Computed values

MnP-type NiSi (011) twin boundary with Mo in place of Ni, with 1.51 solute atoms per square nanometre by r²SCAN → smallest distance between an molybdenum atom and any silicon atom 2.33 Å, smallest distance between an molybdenum atom and any nickel atom 2.70 Å, QTAIM (Bader) atomic charge of the Mo solute 0.14 e, Δδn (normal expansion, relative to clean GB) 0.06 Å